First-principles data

We ran HSE06 on the RbCaCO3F(11-20) surface (P-6m2) (12.8 Å thick) and found that its calculated band gap is 5.4 eV.
When the Mg4Sc5Al(110) surface (P4/mmm) (9.9 Å thick) is calculated with HSE06 (remark: doubtful: it includes the strain energy of another functional's geometry), the surface energy is 1.2 J/m2.
We ran PBEsol on the IrAsTe(100) surface (Pmn21) (9.8 Å thick) and found that its work function is 4.9 eV.
We ran HSEsol on MgY4AuZn2 (R-3m) and found that its density of states within about 0.4 eV of the Fermi level is 0.562 states/eV per atom.
When V4MnAl (P4/mmm) is calculated with PBEsol, the bulk modulus is 193 GPa.
When Sc7CoCl12 (R-3) is calculated with HSE06, the calculated widest gap near the Fermi level is 0.653 eV and the calculated gap between filled and empty levels is 0.653 eV.
We ran HSE06 on the Cu2HgSiS4(100) surface (I-42m) (5.4 Å thick) and found that its electron affinity is 4.6 eV.
When the (110) surface of ZnO (I4cm) (9.0 Å film) is calculated with HSE06, the calculated smallest direct gap is 2.983 eV. As measured, bulk ZnO (P63mc) has a band gap of 3.2 eV (bulk).
When the Pb4SSeTe2(010) surface (C2/m) (11.0 Å thick) is calculated with PET-MAD-S 1.6 (machine-learned potential), the surface energy is 0.4 J/m2.
We ran HSE06 on a neutral iodine monovacancy (5-fold site) in α-cesium tetraiodocadmate (P21/m) (simulation box of 28 atoms) (remark: doubtful) and found that its net spin moment of the cell is 1 μB.
We ran PBEsol on Sc4Cu3Ag3 (Amm2) and found that its bulk modulus is 102 GPa.
When In2GaPSb2 (I-4m2) is calculated with PBEsol, the elastic constant C44 is 33.68 GPa, the Poisson's ratio (Hill average) is 0.284, the Vickers hardness (empirical estimate) is 3.956 GPa, the longitudinal speed of sound in a polycrystal is 4.011 km/s, the transverse speed of sound in a polycrystal is 2.201 km/s and the elastic Debye temperature is 236.8 K.
We ran LDA on the (001) surface of Tl2HgSiTe4 (I-42m) (14.0 Å film) and found that its work function is 5.2 eV.
We ran HSE06 on a neutral copper monovacancy in La2Au3Cu (Pmm2) (simulation box of 24 atoms) and found that its density of states within about 0.4 eV of the Fermi level is 0.575 states/eV per atom.
We ran r2SCAN+D3(BJ) on a neutral Te vacancy (site 2 of 2) in Pt4SSe5Te2 (Pm) (24-atom cell, from the pure elements) and found that its formation energy is 2.1 eV.
When indium substituting for antimony in tetradymite-type Sb2SeTe2 (site fraction 1/14) is calculated with rVV10, the substitution energy is -0.3 eV.
We ran r²SCAN on a neutral vanadium monovacancy in V3Mo3Sn2 (R32) (simulation box of 32 atoms) and found that its mean outward shift of the defect site's first shell of neighbours is 0.006 Å and its largest shift of a host atom is 0.106 Å.
When Co3Si (I4/mcm) is calculated with PBEsol, the density of states within about 0.2 eV of the Fermi level is 1.317 states/eV per atom, the spin polarisation near the Fermi level is -22.83 % and the largest spin moment on one atom is 0.678 μB.
We ran vdW-DF-C09 on the Sc5Pt4Ga(110) surface (P4/mmm) (9.3 Å thick) and found that its work function is 3.4 eV.
We ran r²SCAN on a (10-10) film of Hf2Ni4ZnIn (about 7 Å thick, with Pd for the outermost Ni) and found that its work function is 4.0 eV.
When a slab model of the (0001) surface of Sc3Zr (thickness ≈ 8 Å, Y substituted for the outermost Sc) is calculated with HSE12s, the work function is 3.8 eV.
We ran r²SCAN on the CaZn3Ge2(001) surface (C2/m) (13.5 Å thick) and found that its mean distance to the nearest neighbour is 2.625 Å, its distance between the film's outermost nuclei is 12.18 Å and its shortest distance between two atoms is 2.497 Å.
We ran r2SCAN+rVV10+SOC on neutral magnesium on the strontium site in SrMg4Zn (Pmma) (48-atom supercell, elemental reference states) (remark: doubtful: it includes the strain energy of another functional's geometry) and found that its formation energy is 1.2 eV.
We ran PBEsol on the (11-20) surface of SrScPt2Ga2 (P-3m1) (8.8 Å film) and found that its calculated band gap is 0.0 eV.
When Na2PdH6 (Fm-3m) is calculated with PBEsol (remark: without LO-TO splitting), the highest zone-center phonon is 1965 cm-1.
When Ba2AgAuAs2 (P-6m2) is calculated with HSE06, the calculated band gap is 0.0 eV.
When the PtAg5(110) surface (P4/mmm) (4.0 Å thick) is calculated with rev-vdW-DF2, the work function is 5.0 eV.
When InGa3P2Sb2 (C2) is calculated with PET-OMAD-S (machine-learned potential), the elastic Debye temperature is 278.6 K.
When the MgHf2Pt4Zn(10-10) surface (R-3m) (3.9 Å thick) is calculated with HISS (remark: doubtful: it includes the strain energy of another functional's geometry), the surface energy is 1.7 J/m2.
When BaSr3PBr5 (Imm2) is calculated with HSE06 (remark: doubtful: the cell and its end members may not have kept one structure), the energy of mixing from Sr4PBr5 and Ba4PBr5 in the C2/m structure is 3.841 meV/atom.
We ran HISS on a slab model of the (100) surface of BeTl2SiTe4 (around 8 Å in thickness, indices relative to the ordered structure's axes) and found that its calculated band gap is 1.1 eV.
When a neutral hafnium monovacancy (5-fold site) in Hf5Pt3 (P63/mcm) (in the hafnium-rich limit, using a cell of 32 atoms) is calculated with r²SCAN, the formation energy is 3.4 eV.